1. amorphous In-Ga-Zn oxide (In:Ga:Zn = 3:1:2), O atom (bonded to 2 In, 1 Ga and 1 Zn; 3.80 Å from the defect) at interstitial H (charge -1; as a hydroxyl; nearest metals In at 2.6 Å, In at 2.6 Å, Ga at 2.7 Å, Zn at 2.8 Å and In at 3.1 Å): LAK on r²SCAN geometries (remark: such values missed their lab check; a learned potential made the glass; it may ionize in a larger cell; metals trap two of the electrons, and in HSE06 such forms are almost never as stable as charge +1) ¹⁷O quadrupole coupling constant (C_Q) 3.68 MHz
2. LaRhIn5 (P4/mmm), r2SCAN structure: HSE06 hybrid DFT (ρ₀λ)_a, constant mean free path 17.0 ×10⁻¹⁶ Ω m², product of bulk resistivity and electron mean free path for current along c, with constant mean free path 25.9 ×10⁻¹⁶ Ω m², ρλ product (constant mean free path, from the direction-averaged conductivity) 19.2 ×10⁻¹⁶ Ω m²
3. amorphous InGaZnO_x (In/Ga/Zn molar ratio 1/1/4), O atom (neighbours Ga at 1.87 Å (which has 4 O), Ga at 1.92 Å (4 O), Zn at 2.01 Å (4 O); 2.68 Å from the defect) at an O vacancy (charge +1; the missing O was bonded to 1 In, 1 Ga and 2 Zn; nearest metals Ga at 1.8 Å, Zn at 2.2 Å, In at 2.5 Å, Zn at 2.6 Å and Zn at 3.2 Å): LAK on r²SCAN geometries (remark: not checked against measurements; a learned potential made the glass; this form is never the stable one in HSE06) ¹⁷O isotropic hfcc -124 MHz, smallest-magnitude ¹⁷O A-tensor principal component -112 MHz, principal ¹⁷O hyperfine coupling constant of intermediate magnitude -112 MHz, oxygen-17 principal hyperfine parameter A of largest magnitude -149 MHz
4. InGaZnO4 (amorphous), O atom (bonded to 2 In and 1 Zn at 1.89 to 2.19 Å), quenched structure 6, no defects: r2SCAN meta-GGA (remark: such values missed their lab check; a learned potential made the glass) ¹⁷O quadrupole coupling constant (C_Q) 5.69 MHz, quadrupolar asymmetry 0.35
5. rutile cell of 8 TiO2 formula units in which hafnium replaces 5 of the titanium atoms, one quasi-random cell, stress-free, space group Imm2, the ideal rutile cell's axes a ≤ b, single domain at 0 K and fixed strain: r²SCAN+rVV10 with PBEsol's Born charges and ε∞ (remark: this method missed its lab check; the cell is polar, so this may be a frozen ferroelectric's response; undoped rutile TiO2 comes out much too soft) smallest principal static dielectric constant ε_s,min 29.1, principal static dielectric constant ε_2 (ε_1 ≤ ε_2 ≤ ε_3) 49.2, largest eigenvalue of the static dielectric tensor 49.2
6. gallium antimonide (GaSb), substitutional P on the Sb site, neutral charge state: DFT (PBEsol) (remark: the host's gap nearly or wholly closes in this functional) P self-force constant (same in all directions) 9.4 eV/Å²
7. unsupported 6-cation-layer HfO2 (100) slab cleaved from the monoclinic P21/c phase, oxygen replaced with nitrogen on both faces, 1 × (3 out, 2 in) per face per 27 Å² cell: r²SCAN on r²SCAN+rVV10 geometries (remark: not checked against measurements) specific surface energy (mean of both faces, relative to the crystal and free NH3 and H2O at 0 K) 4.99 J/m², relative energy (references: monoclinic P21/c bulk, free NH3 and free H2O, 0 K) 1411.0 meV per cation, reaction energy per 3 O replaced by 2 N in the bare film, consuming NH3 and releasing H2O (negative if favorable) 5.130 eV, absolute vacuum-level difference between the two surfaces 0.11 eV
8. HF2⁻-mediated Si–O bond scission in the SiO2 model cluster Si(OH)3-OSi(OH)3 in water, 1 M etchant, 6 more waters treated explicitly, associative channel: ωB97M-V/C-PCM//B3LYP-D4 (remark: this method missed its lab check) maximum Gibbs energy rise from the reactants or any minimum to a later transition state at 25 °C 42.5 kJ/mol, log₁₀(k_TST/s⁻¹) per bond (25 °C, [etchant] = 1 M) 5.3
9. aluminum (Al) (Fm-3m, cubic), (111) cleavage with Nb replacing Al atoms at the fracture plane, Nb coverage 3.63 atoms nm⁻² or 1 per 4 primitive 1×1 cells, no net cell charge, cleavage through a 2.30 Å interlayer gap: r2SCAN meta-GGA unrelaxed separation energy at an opening displacement of 2.2 Å 1.964 J/m², unrelaxed W_sep at large separation 2.185 J/m²
10. amorphous phase of ZrSiO4, reaction Si-O + H2O → Si-OH + H-O of one molecule with one Si-O bond, for one 1.67 Å Si–O bond chosen for a low-energy transition state, attacked Si bonded to 4 O, leaving O bonded to 1 Si and 2 Zr at 98° and 105° to that bond: r²SCAN+rVV10 (remark: this method missed its lab check on reaction energies; a learned potential made the glass; the search is unsure in glasses with a metal) reaction energy relative to the gas-phase molecule and the pristine glass (negative = exothermic) -0.63 eV
11. Rh(111) (clean surface), ordered monolayer of the thiol C18H38S (R-SH → RS* + ½ H2, R = octadecyl), surface density 4.6 molecules per nm², 2 in each cell: optB88-vdW on rev-vdW-DF2 geometries (remark: not checked against measurements) monolayer formation energy per molecule from the uncoated substrate and the vapor (negative values favorable) -3.98 eV
12. Bernal-stacked bilayer BN in the parallel Ab Bc configuration, biaxial strain ε = -2%, site order: bottom to top, uppercase = anion: HSE06 on r²SCAN+rVV10 geometries (remark: not checked against measurements) average electrostatic potential at the top-layer atoms relative to the bottom-layer atoms 96.5 mV